The reaction Si-H + H2 → Si-H + H2 of one molecule with one Si-H bond in hydrogenated amorphous silicon carbonitride (SiCN:H) with 21% H (modelled as Si46N32C26H28) (at one 1.49 Å bond picked as typical, with the attacked Si bonded to 1 H, 1 N and 2 C, and the leaving H to 1 Si) was studied in transition-state theory on r2SCAN+rVV10 (remark: not checked against measurements; the glass is a bond-switching model; other bonds change too; no tunnelling or back reaction), where its log10(A/s⁻¹) at 25 °C (ZPE term included in A) equals 12.4, its log10(A/s⁻¹) at 400 °C (ZPE term included in A) equals 12.0 and its log10(A/s⁻¹) at 900 °C (ZPE term included in A) equals 11.8. Within HSE06 ΔSCF on r2SCAN+rVV10 geometries, a C atom (in C6H20AlN3; bonded to 3 H and N; C-N 1.45 Å) of reacted Al(NMe2)3 (turned into C6H20AlN3 (with H2 from the slab, on O)) on α-quartz SiO$_2$(0001) with a geminal silanol surface concentration of 9.7 × 10¹⁴ cm⁻² (adsorbed at a surface density of 0.70 × 10¹⁴ per cm²) (remark: its lab check passed, but had no case like this; other products may be lower) is found to have an E$_B$(C 1s) (adsorbate-free surface E$_{vac}$ = 0, calibrated to one experimental line) of 291.21 eV. Within DFT (PBEsol), the band of the symmetric Hf-O stretch of O bonded to Hf and three Zn (mixed with the Zn-O stretch of O bonded to Hf and three Zn; one mode per cell) at the reacting site after the step HfCl4 → HfCl3* + Cl* on bare (10$\bar{1}$0) surface of wurtzite ZnO (1.3 nm² supercell) (remark: the product may have lower forms) is found to have an average length of the stretching bonds of 2.018 angstrom. An O atom (bonded to 1 In and 2 Ga; 3.55 Å from the defect) at an O vacancy (charge 0; the missing O was bonded to 1 In, 1 Ga and 1 Zn; nearest metals Ga at 1.5 Å, In at 1.8 Å, Zn at 2.5 Å, Ga at 3.3 Å and Ga at 3.5 Å) in amorphous In-Ga-Zn-O (In:Ga:Zn = 1:4:1) was studied in HSE06 on r2SCAN geometries (remark: such values missed their lab check; a learned potential made the glass), where its nuclear quadrupole coupling constant C_Q of ¹⁷O equals 5.27 MHz. Interstitial N in monoclinic ZrO2 (space group P21/c) (net spin 0 μB at charge +1 and 1 μB at charge 0, in a metastable form at charge +1) was studied in HISS + one-dimensional multiphonon theory with HSE06 coupling (remark: a lower electronic state was found; one charge is never the lowest (negative U); the carrier changes its orbital on the way; one vibration describes it poorly; from an extrapolated curve; other routes probably dominate; such values missed their lab check badly, and real capture can be far faster), where its σ$_n$(T = 300 K) for direct multiphonon capture of an electron at a defect of charge +1 equals 1.3e-22 cm². An O atom (bonded to 1 Ga and 3 Zn; 3.29 Å from the defect) at an O vacancy holding one H (charge -1; as H on metal; the missing O was bonded to 2 Ga and 1 Zn; nearest metals Zn at 1.8 Å, Ga at 1.9 Å, Ga at 2.1 Å, Zn at 2.7 Å and Ga at 3.4 Å) in amorphous Ga-Zn oxide (Ga:Zn = 1:2) was studied in r2SCAN meta-GGA (remark: not checked against measurements; a learned potential made the glass; metals trap two of the electrons, and in HSE06 such forms are almost never as stable as charge +1; without the cell's charged background, about 0.2 eV higher per unit of positive charge; with the core hole its sign may differ), where its initial-state chemical shift of the O 1s binding energy from its mean in the defect-free film equals 0.36 eV and its change in the atom's initial-state O 1s binding energy on introducing the defect equals -0.31 eV. Within HISS, Si on Hf's site next to a vacancy of O in HfZrO4 (space group Pc) (on the O site with 2 Hf + 1 Zr neighbours at a mean 2.11 Å, net spin 0 μB at charge +2 and 1 μB at charge +1) (remark: one charge is never the lowest (negative U); the host also self-traps holes; such values missed their lab check) is found to have an emission FWHM at 0 K for hole capture in charge state +1 of 0.52 eV. Within ωB97M-V/SMD//B3LYP-D4, the second transition state in the aqueous cleavage of the Ge-Ge bond of Ge(GeH3)(OH)F-GeH3 (a cluster model of germanium) by F⁻ (3 further explicit waters, etchant at 1 mol/L, associative path; at this point: Ge-O forms and Ge-Ge breaks) is found to have an IAO charge on the central Ge atom of 1.42 e, an IAO partial charge of the leaving germanium atom of -0.45 e and a Wiberg bond order (WBO) of the forming germanium–oxygen bond of 0.06. the reaction cyclo[CH2CH2CHCHCH]* → CpH* + H* on Al/Ru-terminated RuAl(110) was studied in harmonic transition-state theory on optB88-vdW//rev-vdW-DF2 (remark: the same calculation in rev-vdW-DF2 missed its lab check on barriers), where its log10 of the forward rate constant in s⁻¹ at 200 °C equals 11.8, its log10 of the forward rate constant in s⁻¹ at 300 °C equals 12.0, its log10 of the forward rate constant in s⁻¹ at 400 °C equals 12.1 and its log10(k$_{rev}$/s⁻¹) at 300 °C, per site at unit coverages equals 7.3. Hf on Al's site next to Y on Al's site in alpha-Al2O3 (space group R-3c) (charge 0, spin 1/2, about C3 symmetry, nucleus: O with 4 Al at 1.86 to 1.99 Å, 3.42 Å from the atom with the most spin, mean of 3 alike) was studied in HSE06 hybrid DFT, where its isotropic part of the ¹⁷O hyperfine tensor equals -2.57 MHz, its axial component of the ¹⁷O hyperfine tensor, (A∥ − A$_{iso}$)/2 equals -0.46 MHz, its nuclear quadrupole coupling constant of ¹⁷O equals 2.24 MHz, its asymmetry parameter of the electric-field-gradient (EFG) tensor equals 0.44, its net spin within the atom's Voronoi cell equals 0.007 electrons and its p-orbital spin population in the atom's PAW sphere equals 0.001 electrons. Within LAK on r2SCAN geometries, a Ga atom (bonded to 5 O; 3.27 Å from the defect) at an O vacancy holding one H (charge +1; as H on metal; the missing O was bonded to 1 Ga and 3 Zn; nearest metals Zn at 2.0 Å, Zn at 2.0 Å, Ga at 2.1 Å, Zn at 2.1 Å and Ga at 3.2 Å) in amorphous Ga-Zn oxide (Ga:Zn = 1:1) (remark: such values missed their lab check; a learned potential made the glass) is found to have a gallium-71 quadrupolar coupling C_Q of -24.3 MHz. The etch step (*N)2(*NH)Si(NH2) + HF(g) + HF(g) → (*N)(*NH)SiF(NH2) + *NH + HF(g) (HF breaking the Si-N back bond (to *N), with a second HF as the proton's relay) on β-Si$_3$N$_4$(0001) with a NH$_2$ coverage of 6.0 nm⁻² and a NH coverage of 6.0 nm⁻² (surface unit cell of 1.50 nm²) was studied in transition-state theory on ωB97M-V//r2SCAN+rVV10 with a CCSD(T) cluster correction (remark: r2SCAN+rVV10 missed its lab check on barriers; a higher saddle may lie on the way; the products lie above the transition state; the saddle covers only a later part of the step; this method's largest rise lies between other states), where its log10 of the first-order rate constant in s⁻¹ for reaction of the adsorbed reactant at 25 °C equals -17.5, its log10 of the first-order rate constant in s⁻¹ for reaction of the adsorbed reactant at 250 °C equals -4.6 and its log10 of the first-order rate constant in s⁻¹ for reaction of the adsorbed reactant at 600 °C equals 2.3. Within RPBE//rev-vdW-DF2, the reaction CHCHCHCHCCH2C* + O* → CHCCHCHCCH2C* + OH* on Ir(100) (remark: not checked against measurements) is found to have a reaction energy E$_{rxn}$, non-interacting separate adsorbates of -0.78 eV. Ti-site Ge in amorphous Ti$_{42}$Si$_8$N$_{50}$ (averaged over sites) was studied in RPBE on r2SCAN geometries (remark: not checked against measurements; a learned potential made the glass; other atoms move most in some hops; some hops don't start from their lowest state; sites were chosen for an easy hop of the host's atom), where its migration barrier into a neighboring Ti vacancy equals 0.52 eV and its ΔE$_a$ vs Ti self-diffusion, vacancy hop (barrier difference − binding) equals -0.76 eV. Within DD-r2SCAN, a Mg atom occupying an In lattice site (MgIn) in c-indium oxide (at the In site with 6 O neighbors (average distance 2.19 Å), spin moment 1 μB in the 0 charge state and 0 μB in the -1 charge state, with the -1 charge state in a metastable structure) (remark: the same atoms are lower as another defect; the host also self-traps holes; from an extrapolated curve; such barriers missed their lab check, and real ones can be far lower) is found to have a classical barrier for hole capture at charge state -1 (configuration-coordinate diagram) of 0.03 eV and a Marcus-theory energy barrier to hole capture, initial charge -1 of 0.00 eV. A N atom occupying a C lattice site neighboring a Ti atom occupying a Si lattice site (NC–TiSi) in 4H-silicon carbide (lowest-energy configuration for each charge state) was studied in DD-r2SCAN (remark: not checked against measurements), where its lowest of the three principal elastic dipole components, charge +1, Fermi level pinned to the VBM (positive = lattice dilation) equals -4.5 eV, its elastic dipole P$_{mid}$ (intermediate eigenvalue, positive for outward expansion of the crystal), charge +1, E$_F$ = VBM equals 4.2 eV and its largest elastic dipole eigenvalue at charge +1, Fermi energy at the valence-band maximum (positive if the lattice expands) equals 10.1 eV. the reaction Si3H8* → SiH3SiH2* + SiH3* on Si-terminated IrSi(011) (axes b < a < c) precovered with 5.1 F per nm² (1.57 nm² cell) was studied in r2SCAN+rVV10//rev-vdW-DF2 (remark: the same calculation in rev-vdW-DF2 missed its lab check on clean surfaces' barriers; the surface itself rearranges; any barrier to entering the layer is left out; only an estimate, as no saddle converged; further bonds break past the saddle), where its apparent activation barrier, referenced to the gas-phase reactant equals -0.89 eV. Within ωB97M-V/C-PCM//B3LYP-D4, GaCl$_2$(H$_2$O)–NHGa(OH)$_2$(H$_2$O) + H2O (aqueous Ga–N cleavage, GaN cluster model) (hydrolytic cleavage in neat water with 3 additional explicit waters) (remark: this method missed its lab check; the metal has fewer neighbors than in many solids, so may react far more easily than its film; the metal may hold too few waters; ωB97M-V's barriers on metals are below measured ones; forms with a further bridge, which can be much lower, were left out) is found to have a Gibbs free energy barrier at 25 °C (largest rise from the reactants or any preceding minimum) of 32.7 kJ/mol and a per-bond log10 TST rate (rate in s⁻¹) in water alone at T = 25 °C of 7.1. Within RPBE on rescaled r2SCAN geometries, an isolated 0.66 nm thick (112) slab of niobium phosphide (space group #109) (thickness: 6 atomic layers, non-equivalent faces, top termination: Nb, top-side adsorbate: Cl (ordered, 3.4 atoms/nm²), T = 300 K, J ∥ [11$\bar{1}$]) (remark: not checked against measurements; functionals differ widely on its moments) is found to have a conductance per unit width in the ballistic limit of 2.19 G₀/nm, a ballistic conductance per unit cross-sectional area of 0.258 ×10¹⁵ S/m², a ballistic conductance per unit area relative to bulk of 6.99, a fraction of bulk conductivity at the same constant scattering time of 3.73, a ratio of majority-spin to total ballistic conductance of 61 % and a ballistic conductance relative to the clean film along the same crystal direction of 0.651. An In atom (with a share of the trapped electrons; neighbours O at 2.06, 2.19, 2.30 and 2.64 Å; nearest metal In at 2.73 Å; 1.56 Å from the defect) at an O vacancy with one H 2.2 Å away (charge -1; as H on metal; the missing O was bonded to 1 Ga and 2 Zn; the metals nearest to the vacant site are In at 1.6 Å, In at 1.8 Å, Ga at 2.5 Å, Zn at 2.6 Å and Zn at 3.2 Å) in amorphous In-Ga-Zn-O (In:Ga:Zn = 2:1:3) was studied in r2SCAN meta-GGA (remark: a learned potential made the glass; the structure isn't a minimum in HSE06; metals trap two of the electrons, and in HSE06 such forms are almost never as stable as charge +1; includes a lasting rearrangement of the glass), where its number of s electrons gained within the atom's sphere on introducing the defect equals 0.14. N on P's site next to Si on Ga's site in zinc-blende GaP (space group F-43m) (charge -1, Cs symmetry, local vibrational mode: the 3rd highest of 8, in a phonon gap) was studied in RPBE at r2SCAN's lattice (remark: its lab check passed, but had no case like this), where its harmonic frequency calculated in the 64-atom host supercell with one k-point equals 313 cm⁻¹. Within LC-ωPBE-D3(BJ)/SMD//B3LYP-D4 with no outer waters, the aqueous conversion of [Fe(C2O4)(OH)(H2O)3]⁻ (octahedral, quintet, ligand bound by 2 carboxyl O) to [Fe(C2O4)(OH)(H2O)2]⁻ (trigonal bipyramidal, quintet, ligand bound by 2 carboxyl O) (balanced by liquid water; ligand, in any protonation state: oxalate) (remark: not checked against measurements) is found to have a standard Gibbs energy change at 25 °C of -8.6 kJ/mol. the reaction Al(C2H5)2(dmap)* → Al(C2H5)(dmap)* + C2H5* on Al-terminated θ-CuAl2(001) (dmap: 1-dimethylamino-2-propoxide) was studied in RPBE//rev-vdW-DF2, where its activation barrier relative to the adsorbed reactant equals 0.51 eV and its apparent activation barrier, referenced to the gas-phase reactant equals 0.37 eV. A surface Ti atom (bonded to H and 8 Si, and to C of the adsorbate; level with the adsorbate-free surface's top heavy atom; one of 2 alike) beside intact adsorbed Ti(OiPr)4 on bare C54-TiSi2(001) (coverage 0.64 per nm²) was studied in r2SCAN+rVV10 (remark: the thin slab distorts; the surface is metastable, as it has a lower form), where its internuclear distance of the titanium-hydrogen bond equals 2.15 angstrom, its Ti-Si bond length (min) equals 2.55 angstrom, its maximum Ti–Si bond length equals 2.86 angstrom and its titanium–carbon bond distance to the adsorbate equals 2.73 angstrom. Within PW6B95-D3(BJ)//ωB97X-D3(BJ), the gas-phase protolysis Ti(CH3)Cl3 + (CH3)2NNH2 → Ti(CH3N(CH3)NH)Cl3 + CH4 (remark: the same calculation in ωB97M-V missed its lab check on activation energies) is found to have an activation enthalpy at 298 K relative to the separated reactants on the singlet surface of 33.3 kJ/mol. Within PBEsol on HSE06 geometries, a vanadium atom occupying a Ge lattice site in tetragonal germanium dioxide (charge state -1, spin S = 1, roughly D2h local symmetry) is found to have a total spin population on the Ge atoms of 0.08 electrons, a total spin population on the O atoms of 0.20 electrons and a total spin population on the V atoms of 1.72 electrons. a missing aluminum atom near the interface of Al$_{0.25}$Ga$_{0.75}$N coherently grown on GaN(0001) (1.0 Å into Al$_{0.25}$Ga$_{0.75}$N from interface 2, N-face GaN (000$\bar{1}$) / Al$_{0.25}$Ga$_{0.75}$N, 4-fold N coordination) was studied in TASK (remark: one site in one model; a metastable level in HSE06; the defect moves or rebonds away from this site; the same calculation in HSE06 missed its lab check), where its thermodynamic charge transition level ε(+3/+2) referenced to the GaN valence band maximum equals 0.65 eV. a free-standing (-111) film of 6 cation layers cut from monoclinic (P21/c) Hf0.5Zr0.5O2 (Hf and Zr in alternate planes, with 2 H2O taken up on each face, doped with 2 La for Hf and 1 O vacancy per 44 Å² cell, dopants in the outermost cation layer at the face with the higher vacuum level before doping) was studied in PBEsol on r2SCAN+rVV10 geometries (remark: not checked against measurements; includes a lasting rearrangement of the host; sensitive to the arrangement of H), where its doping-induced change in the vacuum-level step (face with the higher undoped vacuum level minus face with the lower) equals -0.34 eV. A B atom occupying a Mg lattice site neighboring a Ti atom occupying a Mg lattice site (BMg–TiMg) in magnesium oxide (charge 0, spin 3/2, about C1 symmetry, nucleus: O with 5 Mg at 1.96 to 2.05 Å, 4.81 Å from the atom with the most spin) was studied in DD-PBE0 on HSE06 geometries (remark: a state with opposed spins is lower; the ground state is unsure), where its isotropic part of the ¹⁷O hyperfine tensor equals -14.6 MHz, its axial component of the ¹⁷O hyperfine tensor, (A∥ − A$_{iso}$)/2 equals -1.70 MHz, its nuclear quadrupole coupling constant of ¹⁷O equals 1.64 MHz and its net spin within the atom's Voronoi cell equals 0.043 electrons. the reaction Ru(dmpd)2* + O* → Ru(CH3C(CH)CHC(CH2)CH3)(dmpd)* + OH* on Ru(10-15) precovered with 5.9 O per nm² (1.69 nm² cell, dmpd: 2,4-dimethylpentadienyl) was studied in optB88-vdW//rev-vdW-DF2 (remark: the same calculation in rev-vdW-DF2 missed its lab check on clean surfaces' barriers; the layer rearranges into a higher form than its reference, and a lower one may exist; the search may have missed a lower arrangement of the layer), where its barrier height from the separately adsorbed reactants equals 1.75 eV. Within rev-vdW-DF2, the band of the Si-H stretch of SiH bonded to three Si (one mode per cell) beside the reacting site before the step SiH3CH3(g) → SiH2CH3* + H* (at two bonded surface atoms (bare Si and bare Si)) on otherwise H-covered Si(110) (1.3 nm² cell) (remark: not checked against measurements) is found to have an absolute IR intensity A per cell (E-field perpendicular to the surface) of 7.7 km/mol. Within RPBE, a single Ni adatom on bare RuO2(110) (unreacted with the surface) (remark: the same calculation in r2SCAN+rVV10 missed its lab check; the slab's magnetism may be an artefact) is found to have an E$_b$ = E$_{slab}$ + E$_{atom}$ − E$_{slab}$+atom of 2.63 eV.